DFT results

Pb-doped polar orthorhombic Hf0.5Zr0.5O2 (Pca2₁) with Pb on 9.38% of cation sites and charge-compensating vacancies on 4.69% of O sites, stress-free, one quasi-random Zr15Hf14Pb3O61 cell | r2SCAN+rVV10 | mean Born effective charge of Pb: 3.38 e | mean Born effective charge of Hf: 5.23 e | mean Born effective charge of Zr: 5.34 e | mean Born effective charge of O: -2.68 e
Pb-doped polar orthorhombic HfO2 (Pca2₁) with Pb on 9.38% of cation sites and charge-compensating vacancies on 4.69% of O sites, stress-free, one quasi-random Hf29Pb3O61 cell | r2SCAN+rVV10 | mean Born effective charge of Pb: 3.37 e | mean Born effective charge of Hf: 5.20 e | mean Born effective charge of O: -2.64 e